| Formula | Space group | Case | Functional | Remark | Result | experimental value |
|---|---|---|---|---|---|---|
| ordered WS₁.₅Te₀.₅ | - | Bi-for-W substitution (next to 5 S and 1 Te) in a sheet, on 1 of 12 sublattice sites | HSE06 | doubtful | electron affinity 5.21 eV | - |
| Cs₂HOCl | - | film, in (010) orientation,, ~9 Å thick, indexed on the ordered crystal's axes | r2SCAN | - | calculated smallest direct gap 3.905 eV | - |
| rutile titanium dioxide | No. 136 | Br-for-O substitution, 6.25% Br substitution | HISS | - | calculated widest gap near the Fermi level 2.562 eV; calculated gap between filled and empty levels 1.223 eV; net spin moment of the cell 1 μB; largest spin moment on one atom 0.670 μB | undoped TiO2 (rutile, P42/mnm): band gap = 3.0 eV (direct) |
| rhombohedral AlCoF₆ | No. 148 | (101̄0) slab, t_film = 7.2 Å | r2SCAN | - | ionization potential 9.09 eV | - |
| ZnSb2 | P43212 | Al substituting for Zn, 1 in 8 | PBEsol | - | substitution energy 0.44 eV | - |
| tetragonal Zn₅Cu₄ | No. 139 | - | r²SCAN+D4 | - | density of states within about 0.2 eV of the Fermi level 0.204 states/eV per atom | - |
| triclinic ordered In₀.₇₅Ga₀.₂₅SeTe | No. 1 | - | BLYP | - | hole mass (harmonic mean over directions) 0.392 m_e | - |
| Sc4PdNi2Zn | R-3m | - | PET-OMat-S (machine-learned potential) | - | lowest optical phonon at the zone centre (negative if imaginary) 72.34 cm⁻¹ | - |
| hexagonal SnPtMg₂ | No. 194 | - | PET-MAD-S 1.6 (machine-learned potential) | - | volume 19.5 Å³ per atom | - |
| trigonal PbCoRuO₆ | No. 149 | - | optB86b-vdW | - | density of states within about 0.4 eV of the Fermi level 0.570 states/eV per atom; spin polarisation near the Fermi level 12.34 %; largest spin moment on one atom 0.659 μB | - |
| gray tin (tin) | - | substitutional Ni impurity, on 1 of 32 sublattice sites | LDA | - | density of states within about 0.4 eV of the Fermi level 0.261 states/eV per atom | - |
| HfTaW2Si2 | Fmm2 | - | PBEsol | - | density of states within about 0.4 eV of the Fermi level 0.662 states/eV per atom | - |
| ThSi2-type YSi2 | I41/amd | - | LDA | - | density of states within about 0.2 eV of the Fermi level 0.437 states/eV per atom | - |
| monoclinic ordered In₀.₆₂₅Ga₀.₃₇₅N | No. 6 | neutral In vacancy (site 2 of 5), supercell size: 32 atoms | PBEsol | doubtful: the moment doesn't fit the electron count, so bands are partly filled on this k-mesh | calculated gap between filled and empty levels 0.000 eV | - |
| tetragonal ZnBeS₂ | No. 122 | (110) slab, t_film = 7.2 Å | MS0 | - | ionization potential 6.62 eV | - |
| wurtzite-derived beryllium silicon nitride | - | (010) slab, t_film = 11.5 Å | rSCAN | doubtful: it includes the strain energy of another functional's geometry | surface energy 2.63 J/m² | - |
| NiPt₂Fe | - | film, in (100) orientation,, thickness of about 9 Å, with substitution of the outermost Fe by Ru | HSE06 | - | density of states within about 0.2 eV of the Fermi level 0.430 states/eV per atom; spin polarisation near the Fermi level -32.96 %; largest spin moment on one atom 3.656 μB | - |
| monoclinic InMgSr₃ | No. 15 | - | TM | - | density of states within about 0.4 eV of the Fermi level 0.753 states/eV per atom | - |
| hexagonal NbS (niobium monosulfide) | No. 187 | - | vdW-DF-cx | - | density of states within about 0.4 eV of the Fermi level 0.587 states/eV per atom | - |
| LiBS2 | I-42d | - | PBEsol | - | elastic constant C33 83.31 GPa; elastic constant C44 58.07 GPa; highest zone-centre vibration of the computed cell 693.5 cm⁻¹; Poisson's ratio (Hill average) 0.280; longitudinal speed of sound in a polycrystal 7.229 km/s; transverse speed of sound in a polycrystal 3.993 km/s | - |
| cinnabar-type HgSe | P3221 | Si substituting for Se, 1 in 12 | r²SCAN+D3(BJ)-ATM | doubtful: it includes the strain energy of another functional's geometry | substitution energy 2.46 eV | - |
| Cs2ThI6 | P-3m1 | (0001) surface, 20.5 Å film | HISS | - | electron affinity 2.45 eV | - |
| Pd3NiZn2 | Cmmm | (010) surface, 19.0 Å film | PBEsol | - | density of states within about 0.2 eV of the Fermi level 0.754 states/eV per atom; largest spin moment on one atom 0.314 μB | - |
| orthorhombic Sn₂PbTe₃ | No. 71 | (010) slab, t_film = 15.9 Å | HSE06 | - | electron affinity 3.61 eV | - |